When AgAuZn5 (P4/mmm) is calculated with r2SCAN meta-GGA, the average QTAIM charge of Ag is -0.46 e, the average QTAIM charge of Au is -0.85 e and the average QTAIM charge of Zn is 0.26 e.
When tetragonal double perovskite barium holmium tantalate is calculated with r2SCAN meta-GGA, the average QTAIM charge of Ba is 1.58 e, the average QTAIM charge of Ho is 2.17 e, the average QTAIM charge of Ta is 3.00 e and the average QTAIM charge of O is -1.39 e.
We ran r2SCAN meta-GGA on Pd<sub>2</sub>CuSn (P4/mmm) and found that its average QTAIM charge of Pd is -0.43 e, its average QTAIM charge of Cu is 0.15 e and its average QTAIM charge of Sn is 0.70 e.
We ran r2SCAN+rVV10 on SnTe<sub>2</sub> (tin ditelluride) (Pbca) and found that its average QTAIM charge of Sn is 0.69 e and its average QTAIM charge of Te is -0.34 e.
We ran r2SCAN+rVV10 on TeS2O8 (C2/m) and found that its average QTAIM charge of Te is 2.48 e, its average QTAIM charge of S is 4.00 e and its average QTAIM charge of O is -1.31 e.
When C<sub>10</sub>H<sub>10</sub>N<sub>6</sub> (P-1) is calculated with r2SCAN+rVV10, the average QTAIM charge of C is 0.37 e, the average QTAIM charge of H is 0.11 e and the average QTAIM charge of N is -0.81 e.
When K2SmP2S7 (C2, no. 5) is calculated with r2SCAN+rVV10, the average QTAIM charge of K is 0.85 e, the average QTAIM charge of Sm is 1.97 e, the average QTAIM charge of P is 1.51 e and the average QTAIM charge of S is -0.96 e.
We ran r2SCAN+U on Rb<sub>2</sub>PuBr<sub>4</sub>Cl<sub>2</sub> (C2/m) and found that its average QTAIM charge of Rb is 0.89 e, its average QTAIM charge of Pu is 2.16 e, its average QTAIM charge of Br is -0.65 e and its average QTAIM charge of Cl is -0.68 e.
When Gd<sub>3</sub>Mg<sub>3</sub>CuIn<sub>2</sub> (P-62m) is calculated with r2SCAN meta-GGA, the average QTAIM charge of Gd is 1.31 e, the average QTAIM charge of Mg is 1.26 e, the average QTAIM charge of Cu is -2.92 e and the average QTAIM charge of In is -2.39 e.
We ran r2SCAN meta-GGA on SrAg3Ga3 (R-3m) and found that its average QTAIM charge of Sr is 1.40 e, its average QTAIM charge of Ag is -0.36 e and its average QTAIM charge of Ga is -0.11 e.
When Pd<sub>8</sub>Zn<sub>2</sub>As (Immm) is calculated with r2SCAN meta-GGA, the average QTAIM charge of Pd is -0.17 e, the average QTAIM charge of Zn is 0.54 e and the average QTAIM charge of As is 0.27 e.
When Y<sub>4</sub>PdAl<sub>12</sub> (Im-3m) is calculated with r2SCAN meta-GGA, the average QTAIM charge of Y is 1.38 e, the average QTAIM charge of Pd is -2.94 e and the average QTAIM charge of Al is -0.22 e.
When RbMnH<sub>3</sub> (P6<sub>3</sub>/mmc) is calculated with r2SCAN meta-GGA, the average QTAIM charge of Rb is 0.80 e, the average QTAIM charge of Mn is 1.05 e and the average QTAIM charge of H is -0.62 e.
We ran r2SCAN+rVV10 on Cs2TlCl3 (R-3c) and found that its average QTAIM charge of Cs is 0.85 e, its average QTAIM charge of Tl is 0.73 e and its average QTAIM charge of Cl is -0.81 e.
We ran r2SCAN meta-GGA on Ba2Sr3In4 (P-3m1) and found that its average QTAIM charge of Ba is 1.04 e, its average QTAIM charge of Sr is 1.24 e and its average QTAIM charge of In is -1.45 e.
When BaCuCo<sub>2</sub>F<sub>8</sub> (P-1) is calculated with r2SCAN+U, the average QTAIM charge of Ba is 1.75 e, the average QTAIM charge of Cu is 1.43 e, the average QTAIM charge of Co is 1.52 e and the average QTAIM charge of F is -0.78 e.
When Mg2RuIrSn4 (Amm2) is calculated with r2SCAN meta-GGA, the average QTAIM charge of Mg is 1.57 e, the average QTAIM charge of Ru is -1.45 e, the average QTAIM charge of Ir is -1.95 e and the average QTAIM charge of Sn is 0.07 e.
We ran r2SCAN meta-GGA on TiAs (P63/mmc) and found that its average QTAIM charge of Ti is 1.45 e and its average QTAIM charge of As is -1.45 e.
When ordered Mg<sub>1.5</sub>Zn<sub>0.5</sub>Pt (Pnma) is calculated with r2SCAN meta-GGA, the average QTAIM charge of Mg is 1.57 e, the average QTAIM charge of Pt is -2.38 e and the average QTAIM charge of Zn is 0.05 e.
When FePd4Zn (P4/mmm) is calculated with r2SCAN meta-GGA, the average QTAIM charge of Fe is 0.78 e, the average QTAIM charge of Pd is -0.32 e and the average QTAIM charge of Zn is 0.52 e.
We ran r2SCAN meta-GGA on Na2Ca3Si3O10 (C2/c) and found that its average QTAIM charge of Na is 0.88 e, its average QTAIM charge of Ca is 1.63 e, its average QTAIM charge of Si is 3.30 e and its average QTAIM charge of O is -1.65 e.
When La<sub>8</sub>Ge<sub>5</sub>Se (I-4) is calculated with r2SCAN meta-GGA, the average QTAIM charge of La is 1.36 e, the average QTAIM charge of Ge is -1.88 e and the average QTAIM charge of Se is -1.46 e.
We ran r2SCAN meta-GGA on Hf<sub>3</sub>Zr<sub>2</sub>In (Cmmm) and found that its average QTAIM charge of Hf is 0.12 e, its average QTAIM charge of Zr is 0.51 e and its average QTAIM charge of In is -1.36 e.
When Nb3Mo (Fm-3m) is calculated with r2SCAN meta-GGA, the average QTAIM charge of Nb is 0.24 e and the average QTAIM charge of Mo is -0.73 e.